Calculated properties

1. In7P5Sb2 (R3m, #160): GGA-PBEsol lowest q = 0 optical phonon frequency ν_opt (minus sign if imaginary) 22.28 1/cm, mean κ_lat (T = 300 K) 9.995 W/m-K, κph(300 K) perpendicular to the c axis 11.29 W/m-K, lattice thermal conductivity κL along c at 300 K 7.398 W/m-K, κl,avg (300 K, no isotope scattering) 10.03 W/m-K
2. PbMgK2Te4 (I-42m, #121): WC cell volume per atom 33 Å3/atom